DFT results

When ZrMoS4 [Pm] (-1.5% (001) biaxial strain) is calculated with GFN1-xTB (tight binding) (remark: doubtful: it relaxed to a cell whose proportions differ from the given one's by over 8%), the wavenumber of the lowest-lying optical phonon at the Brillouin zone centre (negative if imaginary) is 106.5 1/cm.
When Co2Ni3Ag [P4/mmm] (-0.75% (001) biaxial strain) is calculated with LDA, the magnetic moment per atom is 0.91 μB/atom.
We ran r2SCAN on YLuH4 [P4/mmm] (superlattice with a 1 + 1 repeat) and found that its ρλ along the c-axis is 15.10 10⁻¹⁶ Ω m².
We ran r²SCAN0+SOC on BaSrHgAs2 [Cmc21] and found that its calculated band gap is 1.38 eV.
We ran HSE06+D3(BJ) on V2HfWS8 [Pmm2] (using the V2TiWS8 cell parameters) and found that its magnetic moment per atom is 0.15 μB/atom.
When CaBi2HfO6 [R3] is calculated with BEEF-vdW, the cell volume per atom is 15.5 A^3/atom.
When BaAs2B2O7 [R32] is calculated with r2SCAN, the wavenumber of the lowest-lying optical phonon at the Brillouin zone centre (negative if imaginary) is 60.38 1/cm, the mean high-frequency relative permittivity is 3.414, the directionally averaged long-wavelength refractive index is 1.848 and the optical birefringence (extraordinary minus ordinary) is -0.124.
When Li2InAsS4 [I-42m] is calculated with SCAN, the calculated band gap is 1.11 eV.
When Nb4WMo [P-3m1] is calculated with SG4, the cell volume per atom is 16.7 A^3/atom.
We ran PBEsol on Sr2CuAl [R3m] (using the Sr2PtAl cell parameters) and found that its electronic DOS in a window of about ±0.2 eV centered on the Fermi energy is 0.979 states/eV per atom and its average v_F is 2.972 10⁵ m/s.
When CsZnP [P63/mmc] is calculated with PET-OMat-S+D3(BJ) (machine-learned potential), the ΔE_f is -0.39 eV per atom.
When NaGeNO [Pmmn] is calculated with r2SCAN, the calculated band gap is 1.93 eV.
When CsKPb2O3 [C2] is calculated with MACE-MPA-0 (machine-learned potential), the bulk elastic modulus is 18 GPa.
When CaCu2Al [P63/mmc] is calculated with PBEsol, the wavenumber of the lowest-lying optical phonon at the Brillouin zone centre (negative if imaginary) is 56.09 1/cm, the ρ_ph(300 K) in the ab plane is 5.162 uOhm cm, the c-axis resistivity due to electron-phonon scattering at room temperature is 19.40 uOhm cm, the total EPC strength λ is 0.296 and the electron mean free path at room temperature is 14.82 nm.
We ran rVV10 on Zr4STe7 [P3m1] (remark: without LO-TO splitting) and found that its maximum zone-center phonon frequency (no LO-TO splitting) is 271 1/cm.
When La2HfZrN2O4 [C2] is calculated with r2SCAN, the ε(0) is 45.2.
When Pt5Pd [Cmmm] is calculated with PBEsol, the θ_D from elastic constants is 252.9 K.
When BeCd2HgTe4 [I-42m] is calculated with GAM, the cell volume per atom is 34.4 A^3/atom.
When AgAuSe2 [C2/m] is calculated with PBEsol (remark: without LO-TO splitting), the maximum zone-center phonon frequency (no LO-TO splitting) is 212 1/cm.
We ran AM05 on rock salt zirconium nitride ((111) biaxial strain, ε_∥ = -2.4%, ε_⊥ = 0) and found that its electronic DOS in a window of about ±0.2 eV centered on the Fermi energy is 0.305 states/eV per atom, its average v_F is 10.62 10⁵ m/s, its total energy per atom referenced to zero strain is 27.63 meV atom⁻¹ and its average of the two in-plane principal stresses (tension taken as positive) is -16.27 GPa.
We ran r²SCAN+D4 on InGa6P7 [R3m] and found that its directionally averaged hole effective mass (harmonic mean) is 0.337 m₀.
We ran PBEsol on Ti4IrAu [P4/mmm] and found that its lattice constant a is 3.026 Å, its unit-cell edge length c is 10.34 Å, its calculated density is 10.18 g/cm³ and its average nearest-neighbor distance is 2.724 Å.
We ran r2SCAN on LaAg2Al2 [I4/mmm] (-1.5% (110) biaxial strain) (remark: without LO-TO splitting) and found that its maximum zone-center phonon frequency (no LO-TO splitting) is 350 1/cm.
When CaYPt2 [P4/mmm] (under uniaxial strain of +1.5% in the [001] direction) is calculated with LDA, the electronic DOS in a window of about ±0.2 eV centered on the Fermi energy is 0.416 states/eV per atom, the total energy per atom referenced to zero strain is 1.242 meV atom⁻¹ and the longitudinal stress in uniaxial tension (+) or compression (−) is 1.253 GPa.